Simulation summary

Calculations on a chemically disordered alloy of AgIn(Te0.75Se0.25)2 in No. 122 with HSE06 yield a calculated E_gap of 0.91 eV.
With r2SCAN+U, we obtain for BiMnO(AsO4) in P-1 a calculated E_gap of 2.73 eV.
With HSE06, we obtain for a chemically disordered alloy of HfSe2.667S0.333 in No. 11 a calculated E_gap of 1.06 eV.
Calculations on a random alloy of Cd0.75Mg0.25Se in P63mc with HSE06 yield a calculated E_gap of 2.05 eV.
Calculations on rhombohedral BaCo2(AsO4)2 in No. 148 with r2SCAN+U yield a calculated E_gap of 2.95 eV.
With HSE06, we obtain for a chemically disordered alloy of SnSeTe (Te fraction 0.25) in No. 62 a calculated E_gap of 1.00 eV.
Calculations on a random alloy of SnSe1.889Te0.111 in P-3m1 with HSE06 yield a calculated E_gap of 1.12 eV.
Calculations on a chemically disordered alloy of Hf0.75Mo0.25O2 in No. 14 with HSE06 yield a calculated E_gap of 2.58 eV.